Calculated properties

Pb2ZrTiO6 (R3m), Si on Zr's site by DFT-r2SCAN => Bader charge on Si for defect charge state q = +2 3.30 e, Bader charge on Si for defect charge state q = 0 3.29 e
gaseous n-Si4H10⁺, doublet, cation of: tetrasilane by ωB97X-D3(BJ) => smallest silicon-hydrogen bond distance 1.477 Å, longest Si-H bond 1.483 Å, bond length d_Si–Si 2.389 Å
α-cristobalite SiO2(101) surface with 4.9 single silanol groups per nm², band of the bend of CH bonded to two C (the 4th highest in wavenumber of 7 such; 2 modes per cell) at the reacting site after the step O-H* + SiPh(OMe)3 → O-SiPh(OMe)2* + MeOH, 1.6 nm² supercell by DFT-PBEsol (remark: such values missed their lab check in r2SCAN+rVV10; the product may have lower forms) => intensity-weighted mean harmonic frequency 978 cm-1
clean anatase TiO2(101) surface, reaction Hf(NMe2)3* → Hf(NMe2)2* + NMe2* (further dissociation; following Hf(NMe2)4 → Hf(NMe2)3* + NMe2*; the grafted Hf is bonded to three O of the surface), surface cell area 1.16 nm² by transition-state theory on r2SCAN+rVV10 (remark: not checked against measurements) => log₁₀ of the first-order rate constant for barrier crossing at 100 °C, in s⁻¹ -21.2, log₁₀ of the first-order rate constant for barrier crossing at 200 °C, in s⁻¹ -14.0, log₁₀ of the first-order rate constant for barrier crossing at 300 °C, in s⁻¹ -9.3, log₁₀ of the first-order rate constant for barrier crossing at 400 °C, in s⁻¹ -6.0
monoclinic ZrO2 (P2_1/c, No. 14), copper at the zirconium position (Cu_Zr), charge 0, spin 1/2, about C1 symmetry, nucleus: Cu with 4 O at 1.81 to 1.89 Å, part of the defect, 3.07 Å from the atom with the most spin by DD-PBE0 on HSE06 geometries (remark: not checked against measurements) => CQ(⁶³Cu) 95.3 MHz
the gas-phase dissociative electron attachment e⁻ + WCp(CO)(NO) → W(CO)(NO)⁻ + Cp by B2GP-PLYP-D3(BJ)//ωB97X-D3(BJ) (remark: not checked against measurements; a ground state's spin is unsure) => thermochemical reaction threshold ΔE(0 K) 3.86 eV
polar orthorhombic (Pca21) ZrO2 with Gd on 6.25% of the cation sites and compensating vacancies on 1.56% of the O sites, stress-free, one quasi-random Zr30Gd2O63 cell, uniform polarization reversal with the polar and spacer layers swapping roles by r2SCAN+rVV10 (remark: 4f levels left out) => V‡ per cation site 34.35 Å^3, calculated band gap (at the transition state) 4.33 eV
isolated P adatom on single-layer MoS2 by HSE06//r2SCAN+rVV10 (remark: the same calculation in r2SCAN+rVV10 missed its lab check on barriers) => adatom migration barrier for hopping in the most favorable direction 0.583 eV
reaction ScCp2Cl(g) + 4 AlH3(N(CH3)3)(g) → Al3Sc(s) + AlCl(g) + 2 CpH(g) + 4 N(CH3)3(g) + 5 H2(g) by optB88-vdW//rev-vdW-DF2 (remark: this method missed its lab check, putting depositions too far uphill) => electronic energy of reaction 3.63 eV, ΔG at 200 °C with each gas at 1 bar -0.78 eV, ΔG at 300 °C with each gas at 1 bar -1.65 eV, ΔG at 400 °C with each gas at 1 bar -2.52 eV
W_3 cluster on the clean AlN(10-10) surface, lowest-energy structure found, unreacted with the surface by DFT-PBEsol (remark: the same calculation in r2SCAN+rVV10 missed its lab check) => average adatom–adatom binding energy per atom of the cluster, isolated-adatom reference (positive = attractive) 2.03 eV, adatom detachment energy (one atom, final state an isolated adatom) 2.85 eV, E_f/atom, referenced to the bulk metal 3.15 eV, Eb/n relative to isolated gas-phase atoms (positive = bound) 5.99 eV
gas-phase dissociation SnMe3(OH) → SnMe2(OH) + CH3 by CCSD(T)//ωB97X-D3(BJ) (remark: not checked against measurements) => bond dissociation energy at 0 K 2.97 eV
the gas-phase reaction Ba(iPr-fmd)2 → Ba(iPr-fmd) + iPr-fmd, iPr-fmd: N,N'-diisopropylformamidinato by r2SCAN-D4//PBE0-D3(BJ) (remark: not checked against measurements) => enthalpy of bond dissociation at 298 K 383.2 kJ mol⁻¹
amorphous In-Ga-Zn-O (In:Ga:Zn = 10:1:1), O atom (bonded to 3 In and 1 Zn; 3.54 Å from the defect) at interstitial H (charge +1; as a hydroxyl; nearest metals In at 2.5 Å, In at 2.7 Å, Ga at 2.7 Å, In at 2.8 Å and In at 2.9 Å) by DFT-r2SCAN (remark: not checked against measurements; a learned potential made the glass; includes a lasting rearrangement of the glass; without the cell's charged background, about 0.2 eV higher per unit of positive charge; with the core hole its sign may differ) => O 1s XPS binding energy shift (initial-state approximation) referenced to the mean of all O sites in the defect-free film -0.17 eV, initial-state contribution to the O 1s binding energy shift, referenced to the same atom with no defect present 0.17 eV
gas-phase dissociation Zn(acac) → Zn + acac, acac: acetylacetonato by r2SCAN-D4//ωB97X-D3(BJ) (remark: not checked against measurements) => bond dissociation energy at 0 K 1.87 eV
amorphous In-Ga-Zn-O (In:Ga:Zn = 3:1:2), O atom (of a hydroxyl; neighbours In at 2.32 Å (which has 6 O), In at 2.34 Å (6 O), In at 2.36 Å (6 O); H at 0.972 Å; 0.97 Å from the defect) at interstitial H (charge +1; as a hydroxyl; nearest metals In at 2.6 Å, In at 2.6 Å, In at 2.7 Å, In at 3.1 Å and In at 3.3 Å) by DFT-r2SCAN (remark: not checked against measurements; a learned potential made the glass; without the cell's charged background, about 0.2 eV higher per unit of positive charge; with the core hole its sign may differ) => O 1s XPS binding energy shift (initial-state approximation) referenced to the mean of all O sites in the defect-free film 1.24 eV, initial-state contribution to the O 1s binding energy shift, referenced to the same atom with no defect present 1.70 eV
α-Ge, cobalt at a substitutional site (Co_Ge), spin-polarized, total moment 2 μB at charge state -1 and 3 μB at charge state -2 by DFT-HSE06 (remark: this level is far from its measurements) => transition level ε(-/2-) measured from the VBM 0.30 eV, transition level ε(-/2-) measured down from the CBM 0.49 eV [experiment: Ge (Fd-3m): defect level above the valence band 0.25 eV (for Co, double acceptor, first ionization), defect level below the conduction band 0.325 eV (for Co, substitutional, double acceptor (-/2-), apparent activation energy, DLTS)]
Pt(MeCp)Me3 adsorbed on bare α-Al2O3(0001), not dissociated, surface concentration 0.73E14 cm-2 by r2SCAN+rVV10 => energy cost of deforming the surface to its adsorbed geometry 0.33 eV, molecular deformation energy on adsorption 0.11 eV, interaction energy of the deformed adsorbate and surface -1.74 eV, non-local van der Waals contribution to the adsorption energy -0.48 eV
hydroxylated wurtzite ZnO(0001), with 5.6 bridging OH per nm², Cl atom (in ClMoO2; bonded to Mo, and to Zn of the surface) of the adsorbed product of the step O-H* + MoO2Cl2 → O-MoO2Cl* + HCl, coverage 0.92 per nm² by r2SCAN ΔSCF on r2SCAN+rVV10 geometries (remark: its lab check passed, but had no case like this; the slab has an unscreened polarization field; the slab's own field lowers the top's lines by roughly 0.2 eV against the substrate's; the product may have lower forms) => Cl 2p3/2 XPS peak position on a binding-energy scale zeroed at the adsorbate-free surface's vacuum level and calibrated with one measured line 201.74 eV
monoclinic Ga2O3, phosphorus at the gallium position (P_Ga), at the 4i position with 4 O nearest neighbours at 1.85 Å on average by DFT-HSE06 => nearest-neighbour P–O distance, charge state +2 1.54 Å, off-centre displacement of the P atom at charge +2 0.04 Å
Al vacancy on the Sc-terminated (111) surface of CsCl-type ScAl, without reconstruction, thermodynamically most stable termination by RPBE (remark: the same calculation in r2SCAN missed its lab check on pure metals' adatoms; this ideal face wouldn't be stable in equilibrium) => energy barrier to migration 1.42 eV, diffusion activation energy Q = E_f + Em, stoichiometric crystal at 300 °C 2.45 eV
amorphous In-Zn oxide (In:Zn = 1:5), O atom (bonded to 4 Zn; 3.68 Å from the defect) at an O vacancy (charge 0; the missing O was bonded to 1 In and 4 Zn; nearest metals Zn at 1.7 Å, Zn at 1.7 Å, In at 2.3 Å, Zn at 2.3 Å and Zn at 2.4 Å) by HSE06 on r2SCAN geometries (remark: such values missed their lab check; a learned potential made the glass; it may ionize in a larger cell) => nuclear quadrupole coupling constant C_Q of ¹⁷O 3.57 MHz
gas-phase dissociative electron attachment e⁻ + VO(OMe) → V(OMe)⁻ + O by PBE0-D3(BJ)//ωB97X-D3(BJ) (remark: not checked against measurements) => thermochemical reaction threshold ΔE(0 K) 5.64 eV
a-In2O3, O atom (bonded to 4 In; 3.89 Å from the defect) at an O vacancy holding two H (charge +2; as one H on metal and a hydroxyl; the missing O was bonded to 4 In; nearest metals In at 2.1 Å, In at 2.5 Å, In at 2.8 Å, In at 2.9 Å and In at 3.5 Å) by DFT-r2SCAN (remark: such values missed their lab check; a learned potential made the glass) => nuclear quadrupole coupling constant C_Q of ¹⁷O 3.54 MHz, electric field gradient asymmetry parameter 0.60
acidic Si–O hydrolysis (cluster: Si(OSiH3)(OH)2-OSiH3, model for: SiO2, etchant: aq. H3O⁺), 3 added explicit waters, c(etchant) = 1 mol/L, along the associative path by DLPNO-CCSD(T)/CBS//B3LYP-D4 plus ωB97M-V/SMD solvation (remark: this method missed its lab check; probably too high, as the hydronium must stay beside the bond) => ΔG‡ at 25 °C (maximum rise in G from the reactants or any prior minimum) 93.7 kJ mol⁻¹, log10 of the Eyring rate constant per bond (s⁻¹) at 25 °C and 1 M etchant -3.6
zinc-blende GaAs (F-43m), interstitial Mg, charge +2, no free-carrier scattering, 1e20 defects/cm³ by HSE06 (partly with r2SCAN force constants) + T-matrix and Boltzmann transport (remark: the same calculation in r2SCAN missed its lab check on dopants that give free carriers; the defect's scattering is probably a little low) => κL (300 K, massless defect, IFC perturbation only) 32.8 W/(m K)
gas-phase dissociative electron attachment e⁻ + AlMe(dmae) → AlMe + dmae⁻, dmae: 2-dimethylaminoethoxo by r2SCAN-D4//ωB97X-D3(BJ) (remark: not checked against measurements) => thermochemical reaction threshold ΔE(0 K) 2.51 eV
amorphous In-Ga-Zn-O (In:Ga:Zn = 2:2:1), O atom (neighbours Ga at 1.88 Å (which has 4 O), Ga at 1.90 Å (4 O), In at 2.12 Å (6 O)), quenched sample no. 7, free of defects by HSE06 ΔSCF on r2SCAN geometries (remark: not checked against measurements; a learned potential made the glass) => O 1s BE shift vs. mean O BE of the defect-free film 0.61 eV
clean NiAl(110) surface, Se atom (bonded to 2 H, and to Ni of the surface) of intact adsorbed H2Se, θ = 1.08 nm⁻² by RPBE ΔSCF on r2SCAN+rVV10 geometries (remark: its lab check passed, but had no case like this; its calibration, in a metal, may not carry over; at best metastable, as a reacted form is lower) => BE(Se 3d5/2) relative to the Fermi edge with single-line experimental calibration 56.01 eV
OH group replacing one Se atom in a suspended 1T-HfSe2 monolayer by rev-vdW-DF2 (remark: a shallow level, mostly set by the cell's size; depends on the cell's size; one charge is never the lowest in HSE06 (negative U); such values missed their lab check) => transition level ε(+/0) measured from the VBM 0.40 eV, transition level ε(+/0) measured down from the CBM 0.17 eV, ε(+1/0) − E_vac -5.29 eV
the gas-phase dissociative electron attachment e⁻ + Hf(SMe)4 → Hf(SMe)3 + SMe⁻ by r2SCAN-D4//ωB97X-D3(BJ) (remark: not checked against measurements) => thermochemical reaction threshold ΔE(0 K) 2.19 eV
wurtzite Al0.67Sc0.33N with Ca on 2.08% of the cation sites and O on 2.08% of the anion sites, stress-free, one quasi-random Al31Sc16CaN47O cell, uniform polarization reversal through the layered hexagonal structure by HSE06 on r2SCAN+rVV10 geometries => calculated band gap (at the transition state) 2.96 eV
gas-phase reaction TiMe → Ti + Me by ωB97M(2)//PBE0-D3(BJ) (remark: a ground state's spin is unsure) => enthalpy of bond dissociation at 298 K 205.0 kJ mol⁻¹